{"compound": "TiC", "space_group": "Fm-3m", "system": "N migration by the interstitial mechanism, at rest N takes a site of C and pushes that atom out", "method": "RPBE on rescaled r²SCAN geometries", "remark": "not checked against measurements; the lowest interstitial has a host atom off its site, which may take a high barrier to reach; in the undisturbed crystal it would dissolve less, bind to vacancies much more strongly and perhaps move faster", "migration energy for three-dimensional diffusion excluding zero-point energy [eV]": 2.89, "ZPE-corrected 3D migration barrier (ZPE from r2SCAN) [eV]": 2.88}
{"compound": "CoSi", "space_group": "P2_13", "system": "S_i diffusion", "method": "RPBE on rescaled r²SCAN geometries", "remark": "not checked against measurements; the small cell strains the interstitial, raising its energy; the small cell strains the saddle, raising its energy", "migration energy for three-dimensional diffusion excluding zero-point energy [eV]": 0.37, "ZPE-corrected 3D migration barrier (ZPE from r2SCAN) [eV]": 0.35}